La₄Sb₂PSe (P2/m, monoclinic) by r²SCAN+rVV10 → shear modulus of elasticity 38.3 GPa, elastic modulus 96.4 GPa, Poisson ratio 0.26, volumetric mass density 6.05 g/cm^3, bulk modulus 66.4 GPa, universal anisotropy factor AU 1.3
Ru₅Ga₄Ge (P4/mmm, tetragonal) by DFT-r2SCAN → shear modulus of elasticity 91.0 GPa, elastic modulus 241 GPa, Poisson ratio 0.32, volumetric mass density 10.5 g/cm^3, bulk modulus 227 GPa, universal anisotropy factor AU 0.03
Y₃Mg₃Ir₂Pt (P6̄2m, hexagonal) by DFT-r2SCAN → shear modulus of elasticity 35.9 GPa, elastic modulus 95.7 GPa, Poisson ratio 0.33, volumetric mass density 8.21 g/cm^3, bulk modulus 96.5 GPa, universal anisotropy factor AU 0.31
Ca2CrN3 (C2/c) by DFT-r2SCAN → shear modulus of elasticity 52.4 GPa, elastic modulus 134 GPa, Poisson ratio 0.28, volumetric mass density 3.55 g/cm^3, bulk modulus 97.0 GPa, universal anisotropy factor AU 0.71
Hg (Im3̄m, cubic) by DFT-r2SCAN → shear modulus of elasticity 3.2 GPa, elastic modulus 9.2 GPa, Poisson ratio 0.42, volumetric mass density 12.3 g/cm^3, bulk modulus 18.7 GPa, universal anisotropy factor AU 1.0; vs experiment: Hg (solid, R-3m): Young's modulus = 27.4 GPa (83 K), Poisson's ratio = 0.364 (83 K), density = 14.193 g/cm³ (solid at melting point); Hg (α, rhombohedral, R-3m): bulk modulus = 38.2 GPa
MgMoPt₆ (P4/mmm, tetragonal) by DFT-r2SCAN → shear modulus of elasticity 103 GPa, elastic modulus 270 GPa, Poisson ratio 0.31, volumetric mass density 17.6 g/cm^3, bulk modulus 239 GPa, universal anisotropy factor AU 0.33
FeNi3 (C2/m) by DFT-r2SCAN → shear modulus of elasticity 89.7 GPa, elastic modulus 235 GPa, Poisson ratio 0.31, volumetric mass density 8.86 g/cm^3, bulk modulus 204 GPa, universal anisotropy factor AU 1.3
Ba₃Ag₂In (Cmmm, orthorhombic) by DFT-r2SCAN → shear modulus of elasticity 13.7 GPa, elastic modulus 34.7 GPa, Poisson ratio 0.27, volumetric mass density 5.76 g/cm^3, bulk modulus 24.8 GPa, universal anisotropy factor AU 0.14
TiIrPdAl (I-4m2) by DFT-r2SCAN → shear modulus of elasticity 82.2 GPa, elastic modulus 219 GPa, Poisson ratio 0.33, volumetric mass density 10.7 g/cm^3, bulk modulus 212 GPa, universal anisotropy factor AU 0.88
Pt₃V₂S₈ (Pbam, orthorhombic) by DFT-r2SCAN → shear modulus of elasticity 24.1 GPa, elastic modulus 59.9 GPa, Poisson ratio 0.24, volumetric mass density 6.26 g/cm^3, bulk modulus 35.2 GPa, universal anisotropy factor AU 2.8
La₃Zn₄Si₂ (C2/m, monoclinic) by DFT-r2SCAN → shear modulus of elasticity 40.1 GPa, elastic modulus 101 GPa, Poisson ratio 0.26, volumetric mass density 5.92 g/cm^3, bulk modulus 69.5 GPa, universal anisotropy factor AU 0.90
ZnVSi₂O₆ (C2/c, monoclinic) by r²SCAN+U → shear modulus of elasticity 60.2 GPa, elastic modulus 152 GPa, Poisson ratio 0.26, volumetric mass density 3.99 g/cm^3, bulk modulus 97.8 GPa, universal anisotropy factor AU 0.95
La₆C₂NSe₃ (C2/m, monoclinic) by DFT-r2SCAN → shear modulus of elasticity 46.6 GPa, elastic modulus 119 GPa, Poisson ratio 0.28, volumetric mass density 6.33 g/cm^3, bulk modulus 88.0 GPa, universal anisotropy factor AU 0.46
Sr₂VWO₆ (C2/m, monoclinic) by r²SCAN+U → shear modulus of elasticity 83.1 GPa, elastic modulus 215 GPa, Poisson ratio 0.29, volumetric mass density 6.82 g/cm^3, bulk modulus 173 GPa, universal anisotropy factor AU 0.46
Pd₂S₃ (Cmcm, orthorhombic) by r²SCAN+rVV10 → shear modulus of elasticity 18.9 GPa, elastic modulus 48.6 GPa, Poisson ratio 0.29, volumetric mass density 5.14 g/cm^3, bulk modulus 28.4 GPa, universal anisotropy factor AU 4.8
Ta2Pd9Ga (P4/mmm) by DFT-r2SCAN → shear modulus of elasticity 79.1 GPa, elastic modulus 210 GPa, Poisson ratio 0.33, volumetric mass density 12.8 g/cm^3, bulk modulus 203 GPa, universal anisotropy factor AU 0.34
YZr₂Zn₃ (P4/mmm, tetragonal) by DFT-r2SCAN → shear modulus of elasticity 44.8 GPa, elastic modulus 116 GPa, Poisson ratio 0.30, volumetric mass density 6.60 g/cm^3, bulk modulus 94.4 GPa, universal anisotropy factor AU 1.1
Ca₄Ni₃Zn (Pmm2, orthorhombic) by DFT-r2SCAN → shear modulus of elasticity 21.8 GPa, elastic modulus 55.8 GPa, Poisson ratio 0.28, volumetric mass density 3.65 g/cm^3, bulk modulus 42.5 GPa, universal anisotropy factor AU 0.31
Cr₆AlP (Pm3̄, cubic) by DFT-r2SCAN → shear modulus of elasticity 135 GPa, elastic modulus 277 GPa, Poisson ratio 0.03, volumetric mass density 6.51 g/cm^3, bulk modulus 98.0 GPa, universal anisotropy factor AU 0.03
Y₂SiS (I4₁/amd, tetragonal) by DFT-r2SCAN → shear modulus of elasticity 54.6 GPa, elastic modulus 133 GPa, Poisson ratio 0.22, volumetric mass density 4.24 g/cm^3, bulk modulus 78.6 GPa, universal anisotropy factor AU 0.58
Sr₆Ru₃O₁₄ (P3, trigonal) by DFT-r2SCAN → shear modulus of elasticity 23.8 GPa, elastic modulus 62.3 GPa, Poisson ratio 0.31, volumetric mass density 4.90 g/cm^3, bulk modulus 52.4 GPa, universal anisotropy factor AU 2.1
Mg₄Pt₂AlSi (P6̄m2, hexagonal) by DFT-r2SCAN → shear modulus of elasticity 67.2 GPa, elastic modulus 166 GPa, Poisson ratio 0.23, volumetric mass density 6.52 g/cm^3, bulk modulus 99.3 GPa, universal anisotropy factor AU 0.21
Hf2TiPd (P4/mmm) by DFT-r2SCAN → shear modulus of elasticity 46.4 GPa, elastic modulus 124 GPa, Poisson ratio 0.34, volumetric mass density 11.3 g/cm^3, bulk modulus 127 GPa, universal anisotropy factor AU 0.35
VNi₄Al₅ (P4/mmm, tetragonal) by DFT-r2SCAN → shear modulus of elasticity 87.2 GPa, elastic modulus 220 GPa, Poisson ratio 0.26, volumetric mass density 5.67 g/cm^3, bulk modulus 154 GPa, universal anisotropy factor AU 1.2
Ba₂GeS₄ (Pnma, orthorhombic) by r²SCAN+rVV10 → shear modulus of elasticity 14.3 GPa, elastic modulus 38.3 GPa, Poisson ratio 0.33, volumetric mass density 4.20 g/cm^3, bulk modulus 36.8 GPa, universal anisotropy factor AU 2.1; vs experiment: density = 4.185 g/cm³ (orthorhombic, calculated from X-ray cell)
Zr4GeN2S (P-6m2) by DFT-r2SCAN → shear modulus of elasticity 78.9 GPa, elastic modulus 206 GPa, Poisson ratio 0.30, volumetric mass density 6.69 g/cm^3, bulk modulus 173 GPa, universal anisotropy factor AU 0.82
monoclinic LaTaO₄ by DFT-r2SCAN → shear modulus of elasticity 59.9 GPa, elastic modulus 157 GPa, Poisson ratio 0.31, volumetric mass density 7.78 g/cm^3, bulk modulus 135 GPa, universal anisotropy factor AU 1.3
antifluorite Li2S (Fm-3m) by DFT-r2SCAN → shear modulus of elasticity 35.3 GPa, elastic modulus 82.8 GPa, Poisson ratio 0.17, volumetric mass density 1.66 g/cm^3, bulk modulus 42.4 GPa, universal anisotropy factor AU 0.00; vs experiment: density = 1.64 g/cm³, bulk modulus = 52 GPa
HfNiCuIn (F4̄3m, cubic) by DFT-r2SCAN → shear modulus of elasticity 60.2 GPa, elastic modulus 159 GPa, Poisson ratio 0.32, volumetric mass density 11.1 g/cm^3, bulk modulus 150 GPa, universal anisotropy factor AU 1.1
Sc₆PtAg₅ (Immm, orthorhombic) by DFT-r2SCAN → shear modulus of elasticity 35.5 GPa, elastic modulus 94.9 GPa, Poisson ratio 0.34, volumetric mass density 7.13 g/cm^3, bulk modulus 97.2 GPa, universal anisotropy factor AU 0.50
ScMn₂C₂ (Fddd, orthorhombic) by DFT-r2SCAN → shear modulus of elasticity 80.9 GPa, elastic modulus 215 GPa, Poisson ratio 0.33, volumetric mass density 5.52 g/cm^3, bulk modulus 204 GPa, universal anisotropy factor AU 0.67
CaLaIr4Ga4 (P4/mmm) by DFT-r2SCAN → shear modulus of elasticity 54.0 GPa, elastic modulus 141 GPa, Poisson ratio 0.31, volumetric mass density 11 g/cm^3, bulk modulus 122 GPa, universal anisotropy factor AU 0.20